First-principles data

We ran ωB97M-V//r2SCAN+rVV10 on the reaction O-H* + O-Hf(C5H5)(NMe2)2* → (O)2Hf(C5H5)(NMe2)* + HNMe2 (later ligand exchange; following O-H* + HfCp(NMe2)3 → O-Hf(C5H5)(NMe2)2* + HNMe2; the grafted Hf is bonded to one O of the surface) on a-SiO₂ surface, OH coverage 4.1 nm⁻² (A = 1.45 nm² per surface cell) (remark: r2SCAN+rVV10 missed its lab check on barriers; one patch of a glass that a learned potential made) and found that its barrier height is 0.46 eV, its reverse activation barrier measured from the adsorbed final state is 1.05 eV and its energetic span of the reaction path, desorption included (largest rise from any state to a later one) is 0.66 eV.